Task: estimate the r2SCAN meta-GGA result for the V-Mn-Co compound V₂Mn₃Co (P4/mmm).
Answer: ρ 7.13 g cm⁻³, decomposition energy (negative if stable) 29 meV atom⁻¹, E_coh per atom 4.15 eV/atom and N(E_F) 0.45 per eV per atom

Task: estimate the r2SCAN meta-GGA result for KTaSe₃ (potassium tantalum selenide) (Pnma).
Answer: ρ 5.66 g cm⁻³, decomposition energy (negative if stable) 10 meV atom⁻¹ and E_coh per atom 4.38 eV/atom

Q: What does r2SCAN meta-GGA give for Ni₆Pd₅Ge₆ (nickel palladium germanide) (I4/mmm)?
A: The ρ is 9.23 g cm⁻³, the decomposition energy (negative if stable) is 35 meV atom⁻¹, the E_coh per atom is 4.60 eV/atom and the N(E_F) is 0.19 per eV per atom.

Task: estimate the r2SCAN+rVV10 result for the La-Ti-Bi compound LaTi₃Bi₄ (Fmmm).
Answer: ρ 9.56 g cm⁻³, decomposition energy (negative if stable) -38 meV atom⁻¹, E_coh per atom 4.21 eV/atom and N(E_F) 0.44 per eV per atom

Task: estimate the r2SCAN meta-GGA result for Bi5NiPd10Te7 (P3m1).
Answer: ρ 9.88 g cm⁻³, decomposition energy (negative if stable) 26 meV atom⁻¹, E_coh per atom 3.49 eV/atom and N(E_F) 0.48 per eV per atom

Q: What does r2SCAN+U give for Fe1 Ge1 O3 (P1)?
A: The ρ is 5.77 g cm⁻³ and the decomposition energy (negative if stable) is 20 meV atom⁻¹.

Task: estimate the r2SCAN+rVV10 result for Pt₃Rh₄Se₁₃ (platinum rhodium selenide) (P3).
Answer: ρ 8.43 g cm⁻³, E_coh per atom 4.25 eV/atom and N(E_F) 0.393 per eV per atom

Task: estimate the r2SCAN meta-GGA result for WReAl₂B₂ (tungsten rhenium aluminum boride) (Amm2).
Answer: ρ 10.88 g cm⁻³, decomposition energy (negative if stable) 138 meV atom⁻¹, E_coh per atom 6.10 eV/atom and N(E_F) 0.26 per eV per atom

Task: estimate the r2SCAN+rVV10 result for KPb2BiSe2S2 (C2/m).
Answer: ρ 6.51 g cm⁻³, decomposition energy (negative if stable) 17 meV atom⁻¹ and E_coh per atom 3.45 eV/atom

Task: estimate the r2SCAN meta-GGA result for GaV₃O₉ (gallium vanadium oxide) (C2/c).
Answer: ρ 3.12 g cm⁻³, decomposition energy (negative if stable) 5 meV atom⁻¹ and E_coh per atom 5.67 eV/atom

Q: What does r2SCAN meta-GGA give for Al3 Ge3 H1 Na4 O14 (Cc) (NSP calculation)?
A: The ρ is 2.84 g cm⁻³ and the E_coh per atom is 4.94 eV/atom.

Q: What does r2SCAN meta-GGA give for TiV₂C (titanium vanadium carbide) (Cmcm)?
A: The ρ is 5.87 g cm⁻³, the decomposition energy (negative if stable) is 85 meV atom⁻¹, the E_coh per atom is 5.85 eV/atom and the N(E_F) is 0.69 per eV per atom.

Task: estimate the r2SCAN meta-GGA result for MgZnBe₂Te₄ (magnesium zinc beryllium telluride) (P2₁).
Answer: ρ 4.82 g cm⁻³, decomposition energy (negative if stable) 30 meV atom⁻¹ and E_coh per atom 3.09 eV/atom

Task: estimate the r2SCAN+rVV10 result for ZnIn₂S₄ (zinc indium sulfide) (P2₁/m).
Answer: ρ 4.39 g cm⁻³, decomposition energy (negative if stable) 13 meV atom⁻¹ and E_coh per atom 3.58 eV/atom
When ZnIn2S4 ((III)a layered polytype, R3m) is measured, the density is 4.38 g/cm³.

Q: What does r2SCAN+rVV10 give for F1 Li3 Te1 (Pm3̄m)?
A: The ρ is 3.81 g cm⁻³, the decomposition energy (negative if stable) is 69 meV atom⁻¹ and the E_coh per atom is 3.57 eV/atom.

Q: What does r2SCAN+rVV10 give for the Ba-Pd-Au compound Ba₈Pd₂Au₃ (C2/m)?
A: The ρ is 5.67 g cm⁻³, the decomposition energy (negative if stable) is 31 meV atom⁻¹, the E_coh per atom is 3.45 eV/atom and the N(E_F) is 0.62 per eV per atom.

Q: What does r2SCAN+rVV10 give for MgRh3Be (Pm-3m)?
A: The ρ is 8.18 g cm⁻³, the decomposition energy (negative if stable) is 378 meV atom⁻¹, the E_coh per atom is 4.69 eV/atom and the N(E_F) is 0.68 per eV per atom.

Task: estimate the r2SCAN0 result for Sr16LaHf15O47F (P1).
Answer: ρ 7.53 g cm⁻³ and decomposition energy (negative if stable) 31 meV atom⁻¹

Q: What does r2SCAN meta-GGA give for NiB₄ (nickel boride) (R3̄m)?
A: The ρ is 4.65 g cm⁻³, the decomposition energy (negative if stable) is 65 meV atom⁻¹, the E_coh per atom is 5.92 eV/atom and the N(E_F) is 0.16 per eV per atom.

Task: estimate the r2SCAN meta-GGA result for O6 Te1 W1 (R3̄).
Answer: ρ 6.95 g cm⁻³, decomposition energy (negative if stable) 22 meV atom⁻¹ and E_coh per atom 5.01 eV/atom

Task: estimate the r2SCAN meta-GGA result for PaCo5 (F-43m).
Answer: ρ 10.89 g cm⁻³, E_coh per atom 5.00 eV/atom and N(E_F) 1.61 per eV per atom

Task: estimate the r2SCAN+rVV10 result for Br1 Ge7 Sc6 (Cmcm).
Answer: ρ 5.30 g cm⁻³, decomposition energy (negative if stable) 34 meV atom⁻¹, E_coh per atom 4.84 eV/atom and N(E_F) 0.39 per eV per atom

Task: estimate the r2SCAN meta-GGA result for B1 Ba3 N3 (P4/mmm).
Answer: ρ 5.23 g cm⁻³, decomposition energy (negative if stable) 8 meV atom⁻¹ and E_coh per atom 4.81 eV/atom

Task: estimate the GGA-PBEsol result for the Cs-K compound CsK₂ (Fd3̄m).
Answer: ρ 1.39 g cm⁻³, decomposition energy (negative if stable) -4 meV atom⁻¹ and N(E_F) 0.81 per eV per atom

Task: estimate the r2SCAN+rVV10 result for NiMnF₈ (nickel manganese fluoride) (I4̄).
Answer: ρ 4.02 g cm⁻³, decomposition energy (negative if stable) 2 meV atom⁻¹ and E_coh per atom 3.65 eV/atom

Q: What does GGA-PBEsol give for the Pt-Cu compound PtCu (P6̄m2)?
A: The ρ is 15.97 g cm⁻³, the decomposition energy (negative if stable) is 22 meV atom⁻¹ and the N(E_F) is 0.41 per eV per atom.
When PtCu (hongshiite, R-3m) is measured, the density is 15.63 g/cm³.

Task: estimate the r2SCAN meta-GGA result for Ca₂YHf₃Sb₆ (calcium yttrium hafnium antimonide) (C2/m).
Answer: ρ 7.23 g cm⁻³, decomposition energy (negative if stable) 19 meV atom⁻¹, E_coh per atom 4.48 eV/atom and N(E_F) 0.25 per eV per atom

Q: What does r2SCAN meta-GGA give for MgZrN₂ (magnesium zirconium nitride) (P3m1)?
A: The ρ is 4.69 g cm⁻³ and the E_coh per atom is 5.76 eV/atom.

Task: estimate the r2SCAN meta-GGA result for Ag₂Ta₂O₇ (silver tantalum oxide) (Fd3̄m).
Answer: ρ 8.15 g cm⁻³, decomposition energy (negative if stable) 70 meV atom⁻¹, E_coh per atom 5.72 eV/atom and N(E_F) 0.31 per eV per atom

Task: estimate the r2SCAN meta-GGA result for BaY₄AcO₈ (barium yttrium actinium oxide) (Pmn2₁).
Answer: ρ 6.53 g cm⁻³, decomposition energy (negative if stable) 77 meV atom⁻¹, E_coh per atom 6.74 eV/atom and N(E_F) 0.10 per eV per atom

Q: What does r2SCAN meta-GGA give for Mo₂GaC MAX phase?
A: The ρ is 8.58 g cm⁻³, the decomposition energy (negative if stable) is 46 meV atom⁻¹, the E_coh per atom is 5.55 eV/atom and the N(E_F) is 0.54 per eV per atom.
As measured, it has a density of 8.79 g/cm³ (theoretical density from lattice parameters).

Task: estimate the HSE06 hybrid DFT result for C49 O1 (R3m).
Answer: ρ 3.57 g cm⁻³ and decomposition energy (negative if stable) 224 meV atom⁻¹